Q: What does a learned potential, on a structure that the potential relaxed and DFT didn't give for Cu3VS3 (R3)?
A: The mean atomic volume of the structure optimised with a machine-learned potential and not with DFT is 15.64 A^3/atom, the ΔEf with both energy and relaxation from an ML potential instead of DFT is -0.492 eV per atom and the MLIP energy above competing phases (MLIP-relaxed structure, no DFT relaxation) is 105 meV/atom.

Q: What does a learned potential, on a structure that the potential relaxed and DFT didn't give for MoTiO4F2 (Pm, no. 6)?
A: The mean atomic volume of the structure optimised with a machine-learned potential and not with DFT is 12.10 A^3/atom, the ΔEf with both energy and relaxation from an ML potential instead of DFT is -2.658 eV per atom and the MLIP energy above competing phases (MLIP-relaxed structure, no DFT relaxation) is 38 meV/atom.